Computed values

HISS gives C on Si's site near the interface of nitrided SiO2 on the polar faces of 4H-SiC (3.9 Å into the 4H-SiC from interface 2, the C face, (000-1), of 4H-SiC against nitrided SiO2, at a site bonded to 4 C) (remark: one site in one model; the same calculation in HSE06 missed its lab check) an ε(+1/0) − E_VBM, 4H-SiC of 0.03 eV.
HSE06 gives an interstitial O atom close to the interface between Al₂O₃ and 4H-SiC(0001) (5.2 Å into the amorphous Al2O3 from interface 2, the C face, (000-1), of 4H-SiC against Al2O3, bonded to 2 Al at charge 0, bonded to 3 Al at charge -2) (remark: one site in one model; a metastable level; the defect moves or rebonds away from this site; this method missed its lab check) an ε(0/-1) − E_VBM, 4H-SiC of 0.92 eV, an E_CBM − ε(0/-1) in 4H-SiC of 2.21 eV, an Et − Ev (0/-1), a-Al₂O₃ of 2.90 eV and a conduction band minimum of amorphous Al₂O₃ minus the (0/-1) charge transition level of 2.54 eV.